DFT results

Within r2SCAN+rVV10, the reaction Hf-O + NH3 → Hf-NH2 + H-O of one molecule with one Hf-O bond in amorphous Hf2Si2O5N2 (at one 2.02 Å bond picked for a low transition state, with the attacked Hf bonded to 6 O, and the leaving O to 2 Hf at an angle of 104° to the bond) (remark: a learned potential made the glass; other bonds change too; rough, as the saddle's unstable mode wasn't resolved; includes a lasting rearrangement of the glass) is found to have a ΔE_ZPE at the TS (vs. free gas + empty glass) of 0.04 eV.
The reaction O-H* + InMe3 → O-InMe2* + CH4 (first ligand exchange) on dried amorphous SiO2, with strained, exposed Si and 1.4 free OH per nm² (1.45 nm² cell) was studied in r2SCAN+rVV10 (remark: one patch of a glass that a learned potential made), where its ΔZPE (separated reactants → transition state) equals -0.06 eV and its change in zero-point energy from isolated reactants to isolated products equals 0.03 eV.
Within r2SCAN+rVV10, the reaction Hf-O + HBr → Hf-Br + H-O of one molecule with one Hf-O bond in HfSiO4 with an amorphous structure (at one representative 2.11 Å Hf–O bond, attacked Hf coordinated by 6 O, leaving O by 1 Si and 2 Hf at 92° and 135° to that bond) (remark: a learned potential made the glass; the attacked bond doesn't fully break) is found to have a ΔE_ZPE at the TS (vs. free gas + empty glass) of 0.05 eV.
The reaction Si-N + HBr → Si-Br + H-N of one molecule with one Si-N bond in Si4O5N2 with an amorphous structure (one representative 1.73 Å bond, attacked Si coordinated by 3 O and 1 N, leaving N by 3 Si at 111° and 117° to that bond) was studied in r2SCAN+rVV10 (remark: a learned potential made the glass; the highest of 2 saddles; the attacked bond doesn't fully break), where its ΔE_ZPE at the TS (vs. free gas + empty glass) equals 0.00 eV.
The etch step (*Si)GeCl3 + Cl(g) → *Si• + GeCl4(g) (Cl• breaking the last Ge-Si back bond, from the Ge side; once the site has reacted with 2 Cl2) on Si0.5Ge0.5(100)-2×1 capped with one Cl per dimer atom (starting geometry around one Ge atom: Ge-Cl bonds of 2.17, 2.17 and 2.17 Å, Ge-Si bond of 2.52 Å, in a cell of 1.22 nm²) was studied in r2SCAN+rVV10 (remark: includes the strain of a crowded layer; one random arrangement of the alloy; without the halogen atom's spin-orbit coupling), where its ΔZPE of the transition state relative to the separated reactants equals 0.00 eV, its zero-point energy contribution to the adsorption energy prior to reaction equals 0.01 eV and its zero-point vibrational energy correction to the overall reaction energy, separated reactants to separated products equals 0.01 eV.
Within r2SCAN+rVV10, the reaction OH* + N2H4 → NHNH2* + H2O (surface group's replacement) on hydroxylated ZnO (wurtzite) (0001), 5.6 bridging OH/nm^2 (1.08 nm² supercell) (remark: the polar slab has an unscreened field) is found to have a ZPE(TS) − ZPE(separated reactants) of -0.04 eV.
The reaction Si-H + HCl → Si-Cl + H2 of one molecule with one Si-H bond in hydrogenated amorphous Si network (H12Si108) in which 10% of the atoms are H (scissile Si–H bond of 1.49 Å, picked for low TS energy, attacked Si bound to H at 1.49 Å and Si at 2.40, 2.44, 2.47 Å, leaving H bound to 1 Si) was studied in r2SCAN+rVV10 (remark: a learned potential made the glass; other bonds change too; some cells of the glass have a lower form; the highest of 2 saddles; a higher saddle may lie on the way), where its ΔE_ZPE at the TS (vs. free gas + empty glass) equals 0.01 eV.
The reaction Si-O + CH3OH → Si-OCH3 + H-O of one molecule with one Si-O bond in Zn2SiO4 with an amorphous structure (at a 1.65 Å scissile bond chosen as representative, where the attacked silicon has 4 O ligands and the leaving oxygen binds 1 Si and 2 Zn at 90° and 161° to the bond) was studied in r2SCAN+rVV10 (remark: a learned potential made the glass; other bonds change too; the attacked bond doesn't fully break; includes a lasting rearrangement of the glass), where its ΔE_ZPE at the TS (vs. free gas + empty glass) equals 0.02 eV and its ZPE correction to the reaction energy (from the gas-phase molecule and pristine glass) equals 0.12 eV.
The reaction La-O + H2 → La-H + H-O of one molecule with one La-O bond in La2O3 with an amorphous structure (a single bond of length 2.44 Å selected for low TS energy, target La bound to 6 O, departing O bound to 4 La at 90°, 119° and 137° from the bond) was studied in r2SCAN+rVV10 (remark: a learned potential made the glass; the attacked bond doesn't fully break), where its ΔE_ZPE at the TS (vs. free gas + empty glass) equals 0.10 eV.
Within r2SCAN+rVV10, the reaction Ge-Se + NH3 → Ge-NH2 + H-Se of one molecule with one Ge-Se bond in GeSe2 with an amorphous structure (at one 2.4 Å bond picked for a low product, with the attacked Ge bonded to 4 Se, and the leaving Se to 1 Se and 1 Ge at an angle of 108° to the bond) (remark: a learned potential made the glass; the highest of 2 saddles; a higher saddle may lie on the way) is found to have a ΔE_ZPE at the TS (vs. free gas + empty glass) of 0.10 eV.
Within r2SCAN+rVV10, the reaction Hf-O + H2 → Hf-H + H-O of one molecule with one Hf-O bond in HfAl2O5 with an amorphous structure (for cleavage of one 1.93 Å bond selected for a low transition-state energy, where the attacked Hf has 7 O neighbors and the departing O has 2 Hf neighbors, with an Hf–O–Hf angle of 150°) (remark: a learned potential made the glass; rough, as the saddle's unstable mode wasn't resolved; the attacked bond doesn't fully break) is found to have a ΔE_ZPE at the TS (vs. free gas + empty glass) of 0.17 eV.
Within r2SCAN+rVV10, the reaction Ca-O + HF → Ca-F + H-O of one molecule with one Ca-O bond in CaMgSi2O6 with an amorphous structure (one representative 2.36 Å Ca–O bond, attacked Ca bonded to 6 O, leaving O bonded to 1 Si, 1 Mg and 1 Ca at 104° and 129° to the bond) (remark: a learned potential made the glass; other bonds change too; rough, as the saddle's unstable mode wasn't resolved; the attacked bond doesn't fully break) is found to have a ΔE_ZPE at the TS (vs. free gas + empty glass) of 0.09 eV.
Within r2SCAN+rVV10, the reaction P-O + HBr → P-Br + H-O of one molecule with one P-O bond in phosphosilicate glass (P/Si molar ratio 0.125, simulated as Si32P4O74) (d(P–O) = 1.58 Å, site selected for a low-lying TS and product, P attacked (4 O neighbours), O leaving (1 P + 1 Si, at 143° to the bond)) (remark: the glass is a bond-switching model; other bonds change too; the highest of 2 saddles; a higher saddle may lie on the way) is found to have a ΔE_ZPE at the TS (vs. free gas + empty glass) of 0.09 eV.
Within r2SCAN+rVV10, the reaction Si-O + H2S → Si-SH + H-O of one molecule with one Si-O bond in amorphous carbon-doped silicon oxide (SiCOH) with a methyl/Si molar ratio of unity (represented by Si22C22O33H66) (one 1.65 Å bond chosen for a low-energy final state, first coordination shell 3 O + 1 C around the attacked Si and 2 Si around the leaving O, whose bond angle is 128°) (remark: the glass is a bond-switching model; rough, as the saddle's unstable mode wasn't resolved) is found to have a ΔE_ZPE at the TS (vs. free gas + empty glass) of 0.09 eV.
The reaction Si-O + CH3OH → Si-OCH3 + H-O of one molecule with one Si-O bond in carbon-doped oxide (SiCOH) with one CH3 for every three Si (amorphous Si30C10O55H30 model) (single typical site: bond length 1.6 Å, Si under attack with 4 O neighbors, departing O with 2 Si neighbors and a bond angle of 147°) was studied in r2SCAN+rVV10 (remark: the glass is a bond-switching model; leaves out any barrier to the bond's final parting), where its ΔE_ZPE at the TS (vs. free gas + empty glass) equals -0.04 eV.